| Compound | Space group | Case | Method | Remark | Result |
|---|---|---|---|---|---|
| Pr2O2Te | I4/mmm | (100) surface, 4.0 Å film | DFT (r2SCAN) | - | conduction band minimum below the vacuum level 3.08 eV |
| Al₂Ba₂Ge₂Hg₃Zn | C2 | - | DFT-PBEsol | - | V/N 23.6 Å³ per atom |
| AlNiPdTi | F-43m | point defect v(Ni)⁰, supercell of 32 atoms | DFT-PBEsol | - | electronic density of states near the Fermi level (within about 0.4 eV) 0.778 states/eV per atom |
| Cu₄FeS₄ | I-42m | point defect Co(Fe), on 1 of 4 sublattice sites | DFT (r2SCAN) | - | electronic density of states near the Fermi level (within about 0.4 eV) 0.381 states/eV per atom; degree of spin polarisation around EF 33.09 %; net magnetic moment of the simulation cell (spin only) 16.45 μ_B; maximum site-projected spin moment 3.313 μ_B |
| aluminium diboride(11-20) surface | P6/mmm | 9.0 Å slab | WC | doubtful: it includes the strain energy of another functional's geometry | specific surface energy 2.26 J m⁻² |
| YScAgIn | F-43m | neutral Y-on-In antisite, 32-atom cell, from the pure elements | PET-OMat-S (machine-learned potential) | - | formation energy E_f 2.38 eV |
| B₃N₂P(100) surface | I-4m2 | 6.9 Å slab | HISS | - | calculated bandgap 1.39 eV |
| MoNbP₃Ta | Cm | point defect v(P)⁰ (next to 2 Mo, 1 Nb and 3 Ta), 36-atom supercell, elemental reference states | OFR2 | doubtful: it includes the strain energy of another functional's geometry | formation energy E_f 4.16 eV |